When Ti2PtPdSi2 (Pmn21) (+2% biaxial strain in the (100) plane) is calculated with r2SCAN meta-GGA, the V/N is 15.0 Å³/atom.
We ran PBE+U on Cs₂F₆MnTl (R3̄m, #166) and found that its V/N is 24.0 Å³/atom.
When cubic BaMoO₃ is calculated with r2SCAN meta-GGA, the V/N is 13.2 Å³/atom.
When Mo4RuCo (R-3m) (at 1.5 GPa) is calculated with DFT-LDA, the V/N is 15.6 Å³/atom.